{"compound": "Co in hcp Ru at the symmetric tilt grain boundary with boundary plane (20-21) and rotation axis [1-210]", "system": "substituting on the most open Ru site, one solute atom per 0.72 nm²", "method": "r2SCAN", "remark": "this method missed its lab check", "E_seg relative to a substitutional site in bulk Ru (negative if bound) [eV]": -0.19}